Computed values

When the gas-phase dissociation SiMe2(SH)⁻ → SiMe(SH) + CH3⁻ is calculated with ωB97M-V//ωB97X-D3(BJ) (remark: not checked against measurements), the fragmentation energy at 0 K is 3.53 eV.

When the gas-phase dissociation WF5(OiPr)⁺ → WF5⁺ + OiPr is calculated with ωB97M-V//ωB97X-D3(BJ) (remark: not checked against measurements; the ion is at best metastable), the fragmentation energy at 0 K is 2.48 eV.

When AlF⁺ formation via neutral loss of OH from AlF(OH)⁺ in the gas phase is calculated with ωB97M-V//ωB97X-D3(BJ) (remark: not checked against measurements), the fragmentation energy at 0 K is 5.01 eV.

We ran ωB97M-V//ωB97X-D3(BJ) on the gas-phase dissociation Zr(NH2)2(NMe2)2⁻ → Zr(NH2)2(NMe2) + NMe2⁻ (remark: not checked against measurements; more diffuse functions might bind the anion more; the ion is at best metastable) and found that its fragmentation energy at 0 K is 2.75 eV.

When the gas-phase dissociation InH3(CO)⁺ (in loosely held pieces) → InH3⁺ (as loosely held pieces) + CO is calculated with ωB97M-V//ωB97X-D3(BJ) (remark: not checked against measurements), the fragmentation energy at 0 K is 0.52 eV.

When the gas-phase dissociation ZnH(vinyl)⁺ → ZnH⁺ + C2H3 is calculated with ωB97M-V//ωB97X-D3(BJ) (remark: not checked against measurements), the fragmentation energy at 0 K is 2.10 eV.

When the gas-phase dissociation HfOCl⁻ → HfCl⁻ + O is calculated with ωB97M-V//ωB97X-D3(BJ) (remark: not checked against measurements), the fragmentation energy at 0 K is 8.97 eV.

We ran ωB97M-V//ωB97X-D3(BJ) on the gas-phase dissociation ZnMe2(thf)⁺ → ZnMe(thf) + CH3⁺ (thf: tetrahydrofuran) (remark: not checked against measurements) and found that its fragmentation energy at 0 K is 5.27 eV.

We ran ωB97M-V//ωB97X-D3(BJ) on the dissociation of rearranged RuH2F⁺ into RuHF and H⁺ in the gas phase (remark: not checked against measurements; a ground state's spin is unsure) and found that its fragmentation energy at 0 K is 7.55 eV.

We ran ωB97M-V//ωB97X-D3(BJ) on the gas-phase dissociation MoMeF5⁺ (rearranged) → MoF5 + CH3⁺ (remark: not checked against measurements) and found that its fragmentation energy at 0 K is 2.36 eV.

We ran ωB97M-V//ωB97X-D3(BJ) on gas-phase elimination of an atomic fluorine anion from IrOF2⁻ to leave IrOF (remark: not checked against measurements) and found that its fragmentation energy at 0 K is 2.91 eV.

When the dissociation of OsH4⁻ into OsH3⁻ and H in the gas phase is calculated with ωB97M-V//ωB97X-D3(BJ) (remark: not checked against measurements; a ground state's spin is unsure), the fragmentation energy at 0 K is 2.90 eV.

When the gas-phase dissociation SeH(OEt)⁻ → SeH + OEt⁻ is calculated with ωB97M-V//ωB97X-D3(BJ) (remark: not checked against measurements), the fragmentation energy at 0 K is 1.09 eV.

When the fragmentation pathway [SiHI]⁺ → SiI + [H]⁺ (gas phase) is calculated with ωB97M-V//ωB97X-D3(BJ) (remark: not checked against measurements), the fragmentation energy at 0 K is 7.74 eV.

When the gas-phase dissociation Fe(CO)2(NO)⁺ → Fe(CO)2⁺ + NO is calculated with ωB97M-V//ωB97X-D3(BJ) (remark: not checked against measurements; spin-contaminated), the fragmentation energy at 0 K is 1.13 eV.

We ran ωB97M-V//ωB97X-D3(BJ) on RhCl(PF3)⁺ formation via neutral loss of PF3 from RhCl(PF3)2⁺ in the gas phase (remark: not checked against measurements) and found that its fragmentation energy at 0 K is 1.64 eV.

We ran ωB97M-V//ωB97X-D3(BJ) on the gas-phase dissociation CuCl(py)⁻ → CuCl⁻ + pyridine (py: pyridine) (remark: not checked against measurements) and found that its fragmentation energy at 0 K is 1.39 eV.

We ran ωB97M-V//ωB97X-D3(BJ) on the gas-phase dissociation AlH(NCO)⁺ → Al(NCO)⁺ + H (remark: not checked against measurements) and found that its fragmentation energy at 0 K is 3.46 eV.

When the gas-phase dissociation NiCl2(NCMe)⁺ → NiCl2 + MeCN⁺ (NCMe: acetonitrile) is calculated with ωB97M-V//ωB97X-D3(BJ) (remark: not checked against measurements; spin-contaminated), the fragmentation energy at 0 K is 3.31 eV.

When the gas-phase dissociation NiCl2(NMe3)⁺ (in loosely held pieces) → NiCl2 + NMe3⁺ is calculated with ωB97M-V//ωB97X-D3(BJ) (remark: not checked against measurements), the fragmentation energy at 0 K is 0.30 eV.

When (CF3)2CFCO⁺ formation via neutral loss of CF3 from C5F10O⁺ in the gas phase (parent molecule: perfluoro(3-methyl-2-butanone)) is calculated with ωB97M-V//ωB97X-D3(BJ) (remark: not checked against measurements), the fragmentation energy at 0 K is 0.77 eV.

When the gas-phase dissociation AlCl3(NMe3)⁻ (in loosely held pieces) → AlCl3⁻ + NMe3 is calculated with ωB97M-V//ωB97X-D3(BJ) (remark: not checked against measurements), the fragmentation energy at 0 K is 0.88 eV.

When the gas-phase dissociation Ir(Me-amd)2⁺ → Ir(Me-amd) + Me-amd⁺ (rearranged) (Me-amd: N,N'-dimethylacetamidinato) is calculated with ωB97M-V//ωB97X-D3(BJ) (remark: not checked against measurements; a ground state's spin is unsure), the fragmentation energy at 0 K is 7.22 eV.

When the gas-phase dissociation RuEt⁻ → Ru⁻ + C2H5 is calculated with ωB97M-V//ωB97X-D3(BJ) (remark: not checked against measurements; spin-contaminated; an atom's spin-orbit lowering may be too small), the fragmentation energy at 0 K is 1.88 eV.